DFT results

1. Cr4CdMgO8 (space group F-43m): r2SCAN+U net moment 0.00 μB per atom